Computed values

At the DFT (r2SCAN) level, tetragonal Ti$_2$Fe (#140) shows a largest atomic magnetic moment of 1.90 Bohr magnetons, a magnetisation μ$_{0M}$ of 0.17 T and a magnitude of the spin polarisation of the Fermi-level density of states of 11 %.
At the r²SCAN+rVV10 level, the ZnCl$_2$ (010)/K$_2$HgO$_2$ (001) interface shows a work per unit area to separate the interface into two free surfaces of 0.157 J/m^2, a minimum atom–atom distance between film and substrate of 3.35 Å and an interfacial dipole of 0.747 eV.
At the r²SCAN+rVV10 with HSE06 band edges level, In (101)/HfSe$_2$ monolayer (remark: this method failed a lab check: a barrier's change between two contacts, against spectra) shows a φ$_{Bn}$ of 0.182 eV and a φ$_{Bp}$ of 0.954 eV.
At the r²SCAN+rVV10 level, an Ag (111)/TaN-terminated Ta$_2$N (11$\bar{2}$1) (ε-Fe2N structure) stack shows a reversible work per unit area to separate the interface into two free surfaces of 2.52 J/m^2, an effective work of adhesion min(W$_{sep}$, 2γ_metal) of 2.48 J/m^2, an equilibrium contact angle of 0 deg and a film–substrate separation of 2.37 Å.
According to DFT (LDA), cubic YGa$_3$ (#221) has a V/N of 18 Å³/atom.
According to r²SCAN with HSE06 band edges, an YGe/Si (111) stack has a φ$_{Bn}$ of 0.388 eV and a φ$_{Bp}$ of 0.731 eV.
At the r²SCAN+rVV10 level, Fm-3m CdO(100) on P212121 BaGeO3(001) shows a work per unit area to separate the interface into two free surfaces of 0.703 J/m^2, a minimum atom–atom distance between film and substrate of 2.33 Å and an interfacial dipole of 1.20 eV.
According to r²SCAN+rVV10, the Pt (100)/HfSi (001) interface has a work per unit area to separate the interface into two free surfaces of 5.29 J/m^2, a minimum atom–atom distance between film and substrate of 2.28 Å and a contact potential difference Φ(film) − Φ(substrate) of 1.98 eV.
According to r²SCAN+rVV10, the Ba$_2$OTe (001)/hexagonal BN (0001) interface has a work per unit area to separate the interface into two free surfaces of 0.314 J/m^2, a minimum atom–atom distance between film and substrate of 3.43 Å and an interfacial dipole of 0.383 eV.
According to DFT (r2SCAN), ThCr2Si2-type YIr$_2$Si$_2$ has a bulk modulus B$_0$ of 188 GPa.
At the DFT (r2SCAN) level, Nb3Ge on Si(111) shows an interface energy of 0.103 J/m^2.
At the r²SCAN+rVV10 level, the GeF$_2$ (100)/trigonal SiO$_2$ (10$\bar{1}$0) interface shows a minimum atom–atom distance between film and substrate of 1.58 Å.
According to r²SCAN+rVV10 with HSE06 band edges, a film of ZnF$_2$ (100) on Si (100), fit 2 has a valence band offset ΔE$_v$ (positive if lower in the substrate) of -4.88 eV and a conduction band offset ΔE$_c$ (positive if lower in the substrate) of 0.157 eV.
At the r²SCAN+rVV10 level, Au (100)/WSi$_2$N$_4$ monolayer shows an ideal work of separation (unrelaxed) of 0.487 J/m^2, a vertical separation d$_z$ at the interface of 3.11 Å, a contact work function of 5.14 eV and a vacuum level change (sheet-covered minus bare surface) of -0.786 eV.
At the r²SCAN+rVV10 level, Pm-3m NbIr3(110) on P42/mnm SnO2(110) shows a minimum atom–atom distance between film and substrate of 2.08 Å and an interfacial dipole of -1.62 eV.
According to DFT (r2SCAN), ScSi on GaSb(110) has an interface energy of 0.468 J/m^2.